DFT results

r2SCAN run on Ga₃Ni₁₂Mo in P4/mmm finished: mean Bader charge (Mo) = 0.80 e, mean Bader charge (Ni) = -0.18 e, mean Bader charge (Ga) = 0.44 e
r2SCAN run on La3Co in Cmcm finished: mean Bader charge (La) = 0.53 e, mean Bader charge (Co) = -1.60 e
r²SCAN+U run on CoLi₃O₃ in P1̄ finished: mean Bader charge (Li) = 0.89 e, mean Bader charge (Co) = 1.54 e, mean Bader charge (O) = -1.40 e
r²SCAN+rVV10 run on PbAgAsTe₃ in P2₁/m finished: mean Bader charge (Ag) = 0.09 e, mean Bader charge (Pb) = 0.74 e, mean Bader charge (As) = 0.21 e, mean Bader charge (Te) = -0.35 e
r2SCAN run on Ga₂PdZr₂ in P4/mbm finished: mean Bader charge (Zr) = 1.42 e, mean Bader charge (Pd) = -1.21 e, mean Bader charge (Ga) = -0.81 e
r²SCAN+rVV10 run on Cs₂GeTe₃ in C2/m finished: mean Bader charge (Cs) = 0.78 e, mean Bader charge (Ge) = 0.47 e, mean Bader charge (Te) = -0.68 e
r²SCAN+rVV10 run on CdRb₂SbH in P2₁/m finished: mean Bader charge (Rb) = 0.75 e, mean Bader charge (Cd) = 0.20 e, mean Bader charge (Sb) = -1.16 e, mean Bader charge (H) = -0.54 e
r2SCAN run on Ba2Ga3Ge5 in P-4m2 finished: mean Bader charge (Ba) = 1.27 e, mean Bader charge (Ga) = -0.17 e, mean Bader charge (Ge) = -0.40 e
r2SCAN run on Zr₄MgSe₈ in C2/m finished: mean Bader charge (Mg) = 1.68 e, mean Bader charge (Zr) = 1.92 e, mean Bader charge (Se) = -1.17 e
r2SCAN run on In₉Sc₂Ca in P4/mmm finished: mean Bader charge (Ca) = 1.27 e, mean Bader charge (Sc) = 1.38 e, mean Bader charge (In) = -0.45 e
r2SCAN run on Ba4Ti3O10 in Fmm2 finished: mean Bader charge (Ba) = 1.56 e, mean Bader charge (Ti) = 2.29 e, mean Bader charge (O) = -1.31 e
r2SCAN run on GaPdScY in Amm2 finished: mean Bader charge (Y) = 1.62 e, mean Bader charge (Sc) = 1.50 e, mean Bader charge (Pd) = -1.75 e, mean Bader charge (Ga) = -1.37 e
r2SCAN run on Ir₂CeP₂ in P4/nmm finished: mean Bader charge (Ce) = 1.61 e, mean Bader charge (Ir) = -0.60 e, mean Bader charge (P) = -0.21 e
r2SCAN run on MnPd3Sn in C2/c finished: mean Bader charge (Mn) = 0.92 e, mean Bader charge (Pd) = -0.52 e, mean Bader charge (Sn) = 0.64 e
r2SCAN run on SrCu4Ge2 in Cmmm finished: mean Bader charge (Sr) = 1.38 e, mean Bader charge (Cu) = -0.09 e, mean Bader charge (Ge) = -0.51 e
r2SCAN run on Ga₂Pt₉Mn in P4/mmm finished: mean Bader charge (Mn) = 1.13 e, mean Bader charge (Pt) = -0.35 e, mean Bader charge (Ga) = 1.00 e
r2SCAN run on KGeNbO₅ in C2/c finished: mean Bader charge (K) = 0.85 e, mean Bader charge (Ge) = 2.49 e, mean Bader charge (Nb) = 2.94 e, mean Bader charge (O) = -1.26 e
r²SCAN+U run on ZnMg₆CuO₈ in P4/mmm finished: mean Bader charge (Cu) = 1.09 e, mean Bader charge (Mg) = 1.75 e, mean Bader charge (Zn) = 1.30 e, mean Bader charge (O) = -1.61 e
r2SCAN run on ZnCuY in P6̄2m finished: mean Bader charge (Y) = 1.60 e, mean Bader charge (Cu) = -1.11 e, mean Bader charge (Zn) = -0.49 e
r2SCAN run on Ta3NiRu2 in Cmmm finished: mean Bader charge (Ta) = 1.11 e, mean Bader charge (Ni) = -0.92 e, mean Bader charge (Ru) = -1.20 e
r2SCAN run on NaIrF6 in C2/m finished: mean Bader charge (Na) = 0.92 e, mean Bader charge (Ir) = 2.55 e, mean Bader charge (F) = -0.58 e
r²SCAN+rVV10 run on NdCeGeCl₂ in P3m1 finished: mean Bader charge (Ce) = 1.69 e, mean Bader charge (Nd) = 1.74 e, mean Bader charge (Ge) = -1.86 e, mean Bader charge (Cl) = -0.79 e
r²SCAN+rVV10 run on C6H6OS4 in Cc finished: mean Bader charge (C) = 0.02 e, mean Bader charge (H) = 0.06 e, mean Bader charge (O) = -1.19 e, mean Bader charge (S) = 0.19 e
r2SCAN run on SnAg₃Mg in Cmcm finished: mean Bader charge (Mg) = 1.58 e, mean Bader charge (Ag) = -0.37 e, mean Bader charge (Sn) = -0.46 e